First-principles data

LC-ωPBE-D3(BJ)/SMD//B3LYP-D4 gives the aqueous cleavage of the Si-O bond of Si-OH at a corner of the cube Si8O12, whose other corners bear H (a cluster model of SiO2) by F⁻ (associative pathway, 3 additional explicit waters, etchant concentration 1 mol/L) (remark: this method missed its lab check; the change with temperature is unreliable) a log10 of the per-bond transition state theory rate in s⁻¹ at 80 °C in 1 M etchant of -6.7.
r2SCAN-D4/SMD//B3LYP-D4 predicts that the aqueous-phase reaction of OH⁻ with GeH₂(GeH₃)-GeH₃ (Ge cluster model) that breaks the Ge-Ge bond (direct mechanism with no adduct intermediate, 4 additional explicit waters, etchant concentration 1 mol/L) (remark: this method missed its lab check; the change with temperature is unreliable; ωB97M-V's barriers for Ge and SiGe are far above those from measured etch rates) has a log10 of the per-bond transition state theory rate in s⁻¹ at 80 °C in 1 M etchant of -3.0.